DFT results

amorphous SiO2 with 4.1 OH per nm², reaction O-[C3H9Si]* + MoCp2H2 → O-MoH(C5H5)2* + [C3H9Si]H (MoCp2H2 = bis(cyclopentadienyl)dihydridomolybdenum) at a full inhibitor layer of (dimethylamino)trimethylsilane (bound by SiMe3(NMe2) + H* → SiC3H9* + C2H7N; 2.8 per nm²), 1.45 nm² cell by rev-vdW-DF2//r2SCAN+rVV10 (remark: not checked against measurements; one patch of a glass that a learned potential made; the slab has a lower form) -> reaction energy (from the separated reactants to the adsorbed products) 1.44 eV, reaction energy (from the separated reactants to the separated products) 0.78 eV
the reaction Ti(NH)Br3* → TiNBr3* + H* on N/Ti-terminated TiN(100) by optB88-vdW//rev-vdW-DF2 (remark: this method puts whole depositions too far uphill) -> reaction energy (each species adsorbed separately) 0.91 eV
the reaction Al(CH3CH(CH2)CH3)F2* → AlF2* + CH3CH(CH2)CH3* on Al-terminated Al3Ta(110) by rev-vdW-DF2 (remark: this method puts whole depositions too far uphill) -> reaction energy (each species adsorbed separately) 0.84 eV
splitting of Nb(CH3)Cl2* into NbCl2* and CH3* on the NbSi2(10-12) surface with silicon as the outermost layer by rev-vdW-DF2 (remark: this method puts whole depositions too far uphill; the surface itself rearranges) -> reaction energy (each species adsorbed separately) -0.48 eV